{"compound": "LaCo₂Ge (lanthanum cobalt germanide)", "space_group": "P6₃/mmc", "method": "r²SCAN", "E_f [eV atom⁻¹]": -0.28}
{"compound": "ordered In₀.₈₇₅Al₀.₁₂₅", "space_group": "Fm3̄m", "method": "r²SCAN", "imaginary part of the interband dielectric function at 3 eV": 3.4, "imaginary part of the interband dielectric function at 5 eV": 0.72}
{"compound": "intermetallic TiRhIn", "space_group": "P6̄2m", "method": "r²SCAN", "unscreened Drude plasma energy [eV]": 1.86, "lowest plasmon energy [eV]": 12.76, "αs (opaque sample) [%]": 43, "luminous transmittance of a 10 nm thick film [%]": 19, "average imaginary part of the interband relative permittivity (800–2500 nm)": 35}
{"compound": "intermetallic SrPt₂In₂", "space_group": "C2/m", "method": "r²SCAN", "spectral width of the hyperbolic regime [eV]": 0.00, "average imaginary part of the interband relative permittivity (800–2500 nm)": 42}
{"compound": "Cl₃I₂Np", "space_group": "Imm2", "method": "r2SCAN+rVV10 shifted to the HSE06 gap", "long-wavelength refractive index": 2.42, "ε_inf": 5.86, "n(589 nm)": 2.44, "long-wavelength birefringence": 0.992, "optical birefringence at 589 nm": 1.254, "direct absorption onset at α = 1 μm⁻¹ [eV]": 0.73}
{"compound": "K2Mn2(SO4)3", "space_group": "P213", "method": "HSE06", "theoretical band-gap energy [eV]": 6.01}
{"compound": "Ni2PdPt3", "space_group": "P4/mmm", "method": "r²SCAN", "ρλ product along the least favorable axis [×10⁻¹⁶ Ω m²]": 9.31, "transport spin polarisation [%]": 19}
{"compound": "FeMg₂O₆Sb", "space_group": "R3", "method": "r2SCAN+U", "second-order elastic constant C15 [GPa]": 3.6}
{"compound": "Hf₂W₃Si₄ (hafnium tungsten silicide)", "space_group": "P2₁/c", "method": "r²SCAN", "atomic volume [Å3/atom]": 15.4}
{"compound": "Br₅FRb₂Re", "space_group": "I4mm", "method": "r2SCAN+rVV10 shifted to the HSE06 gap", "ordinary index no at 589 nm (E ⊥ c)": 1.99, "refractive index n in the crystallographic c direction at λ = 589 nm": 1.86}
{"compound": "CePa₂O₇ (cerium protactinium oxide)", "space_group": "R3̄m", "method": "r²SCAN", "cerium 5d occupation number per atom": 1.3, "occupied Ce 5d band center relative to the valence band maximum [eV]": -3.22, "cerium 4f occupation number per atom": 0.9, "occupied Ce 4f band center relative to the valence band maximum [eV]": -1.65, "protactinium 6d occupation number per atom": 1.5, "occupied Pa 6d band center relative to the valence band maximum [eV]": -3.15}
{"compound": "Y3Mg3Pd2Ga", "space_group": "P-62m", "method": "r²SCAN", "yttrium 4d occupation number per atom": 2.1, "normalized first moment of the occupied Y 4d projected density of states about EF [eV]": -1.87, "palladium 4d occupation number per atom": 9.4, "normalized first moment of the occupied Pd 4d projected density of states about EF [eV]": -3.30, "gallium 4s occupation number per atom": 1.5, "normalized first moment of the occupied Ga 4s projected density of states about EF [eV]": -6.57}
{"compound": "intermetallic Ag₆Zn₃Al₂", "space_group": "R3̄m", "method": "r²SCAN", "R(450 nm) [%]": 73, "R(550 nm) [%]": 75, "R(633 nm) [%]": 75, "R(650 nm) [%]": 77}
{"compound": "intermetallic HfTiRu", "space_group": "Amm2", "method": "r²SCAN", "imaginary part of the interband dielectric function at 0.5 eV": 53, "imaginary part of the interband dielectric function at 0.75 eV": 41, "imaginary part of the interband dielectric function at 1 eV": 29, "imaginary part of the interband dielectric function at 1.25 eV": 31, "imaginary part of the interband dielectric function at 1.5 eV": 34, "imaginary part of the interband dielectric function at 2 eV": 28}
{"compound": "KLiYCl₅ (potassium lithium yttrium chloride)", "space_group": "C2/c", "method": "HSE06", "theoretical smallest direct gap [eV]": 6.27, "bandgap calculated with spin–orbit coupling (SOC) [eV]": 6.26}
{"compound": "Ti3CTe", "space_group": "Cmcm", "method": "r²SCAN", "bandgap calculated with spin–orbit coupling (SOC) [eV]": 0.00}
{"compound": "Pb2MnPaS5", "space_group": "Cmc21", "method": "r²SCAN", "mean atoms-in-molecules (AIM) basin volume for Pb [Å3]": 25.3, "mean atoms-in-molecules (AIM) basin volume for Mn [Å3]": 13.1, "mean atoms-in-molecules (AIM) basin volume for Pa [Å3]": 20.0, "mean atoms-in-molecules (AIM) basin volume for S [Å3]": 28.3}
{"compound": "TiCoNiIr", "space_group": "Pmmm", "method": "r²SCAN", "E_f [eV atom⁻¹]": -0.51}
{"compound": "FrLiZnS₂ (francium lithium zinc sulfide)", "space_group": "I4̄m2", "method": "r²SCAN", "VB1–VB2 splitting [eV]": 0.00}
{"compound": "intermetallic Mg₈Zn₂Al", "space_group": "Immm", "method": "r²SCAN", "optical dielectric constant (real part, 633 nm)": -33, "optical dielectric constant (imaginary part, 633 nm)": 26}
{"compound": "Li3Mg5GeBi3", "space_group": "R3m", "method": "r2SCAN+rVV10 shifted to the HSE06 gap", "theoretical absorption onset relative to the band gap [eV]": 0.21, "direct absorption onset at α = 10 μm⁻¹ [eV]": 1.99, "direct optical absorption coefficient α at λ = 589 nm [per μm]": 18, "photovoltaic efficiency limit of a 0.5 μm film from direct optical transitions [%]": 25.3}
{"compound": "Ba₂LaAuO₆ (barium lanthanum gold oxide)", "space_group": "Fm3̄m", "method": "r²SCAN", "K0 [GPa]": 130}
{"compound": "BaAu₂InS₄ (barium gold indium sulfide)", "space_group": "I222", "method": "r2SCAN+rVV10", "mean atoms-in-molecules (AIM) basin volume for Ba [Å3]": 25.6, "mean atoms-in-molecules (AIM) basin volume for Au [Å3]": 23.3, "mean atoms-in-molecules (AIM) basin volume for In [Å3]": 17.4, "mean atoms-in-molecules (AIM) basin volume for S [Å3]": 25.8}
{"compound": "CoGaAlO4", "space_group": "P4122", "method": "r2SCAN+U", "theoretical smallest direct gap [eV]": 3.23}
{"compound": "CsTlSnCl₄ (cesium thallium tin chloride)", "space_group": "I4mm", "method": "r2SCAN+rVV10", "VB1–VB2 splitting [eV]": 2.62}
{"compound": "LiAcNH", "space_group": "P4/nmm", "method": "r²SCAN", "hydrogen 1s occupation number per atom": 1.4, "occupied H 1s band center relative to the valence band maximum [eV]": -3.72}
{"compound": "BaPtPuS₃ (barium platinum plutonium sulfide)", "space_group": "Cmcm", "method": "HSE06", "theoretical smallest direct gap [eV]": 0.72}
{"compound": "Ca2Ni6As5", "space_group": "I4/mmm", "method": "r²SCAN", "atomic volume [Å3/atom]": 15.6}
{"compound": "Mg8RhAu2", "space_group": "C2/m", "method": "r²SCAN", "second-order elastic constant C11 [GPa]": 93.9, "second-order elastic constant C12 [GPa]": 36.2, "second-order elastic constant C13 [GPa]": 39.9, "second-order elastic constant C22 [GPa]": 120, "second-order elastic constant C23 [GPa]": 52.5, "second-order elastic constant C33 [GPa]": 106}
{"compound": "intermetallic La₂PdCu₃", "space_group": "Fmmm", "method": "r²SCAN", "plasma frequency [eV]": 4.24, "root-mean-square Fermi velocity [×10⁵ m/s]": 4.39, "λ × ρ0 [×10⁻¹⁶ Ω m²]": 13.2, "ħω_p,min [eV]": 3.60, "ωp,max [eV]": 4.57, "electrical resistivity times electron mean free path (ρ·λ) for transport along the best axis [×10⁻¹⁶ Ω m²]": 11.9}
{"compound": "TbMg2", "space_group": "P63/mmc", "method": "r²SCAN", "ρλ product along the least favorable axis [×10⁻¹⁶ Ω m²]": 19.7}
{"compound": "Cr₃Cu₂S₈Sb", "space_group": "R3̄m", "method": "r²SCAN", "atomic volume [Å3/atom]": 18.0}